According to PBE+D3(BJ), the (100) SiGeO4 surface (P-421m) (film thickness 4.4 Å) has an electron affinity of 4.13 eV. At the PBE+D3 level, a sheet of bismuth tellurium chloride (P63mc) (layer count 3) (remark: doubtful) shows an electron affinity of 4.11 eV.